Within PBE, cubic perovskite KBiO<sub>3</sub> in Pm-3m is found to have a frequency of the highest optical mode at Γ in the computed cell of 583.1 cm-1. Si<sub>3</sub>C<sub>2</sub>Ge in P3m1 was studied in MACE-MPA-0 (machine-learned potential), where its bulk modulus equals 97 GPa. Hf<sub>2</sub>Au(110) in I4/mmm (film thickness 11.3 Å) was studied in r²SCAN, where its DOS within ~0.2 eV of E<sub>F</sub> equals 0.943 states/eV per atom. Within r2SCAN+rVV10, HfWVIrO<sub>8</sub> in Pmmm (remark: doubtful: it includes the strain energy of another functional's geometry) is found to have a ΔH<sub>mix</sub> relative to HfWV<sub>2</sub>O<sub>8</sub> (Pmmm) and HfWIr<sub>2</sub>O<sub>8</sub> (Pmmm) of 48.45 meV atom⁻¹.